CaLiP (space group P6₃/mmc), fixed SrLiP cell | HSE06 hybrid DFT | calculated direct band gap 2.248 eV